Q: What does DFT (r2SCAN) give for the 13 O atoms (those within 4 Å of the defect) at an O vacancy holding one H (charge +1; as H on metal; the missing O was bonded to 1 In, 2 Ga and 1 Zn; nearest metals Ga at 1.8 Å, Zn at 2.1 Å, In at 2.3 Å, Ga at 2.3 Å and Ga at 3.4 Å) in amorphous InGaZnO4 (remark: not checked against measurements; a learned potential made the glass; without the cell's charged background, about 0.2 eV higher per unit of positive charge)?
A: The mean initial-state O 1s binding-energy shift (relative to the same atoms without the defect) is 0.12 eV.